Computed values

With SevenNet-0 (machine-learned potential), we obtain for the B_C defect (site 2 of 6) in Hf2Ta3NbC6 (Pm) (1 in 12) a substitutional energy of 0.4 eV.
With DFT-PBE, we obtain for Al substituting for Sn (site 2 of 2) in Sn2Si3Ge5 (Cm) (1 in 6) a substitutional energy of -0.2 eV.
With r2SCAN+rVV10, we obtain for vanadium on the Mo site (site 1 of 2) in CaPbMo2O8 (I-4) (1 in 4) a substitutional energy of 0.5 eV.
Calculations on Bi substituting for Sn (8-fold site) in Sn2Ge2SeTe3 (Pm) (1 in 8) with rev-vdW-DF2 yield a substitutional energy of 0.7 eV.